Computed values

We ran r2SCAN+rVV10 on orthorhombic AlYSr2Te5 (Cmc2_1) and found that its nonpolar reference energy per atom above the polar state is 154 meV atom⁻¹.
We ran r2SCAN+rVV10 on AuAsSe (Pca21) and found that its nonpolar reference energy per atom above the polar state is 125 meV atom⁻¹.
We ran r²SCAN on 24R-carborundum and found that its nonpolar reference energy per atom above the polar state is 462 meV atom⁻¹.
We ran r²SCAN on hexagonal Sn3Mg2O8 (P6_3mc) and found that its nonpolar reference energy per atom above the polar state is 290 meV atom⁻¹.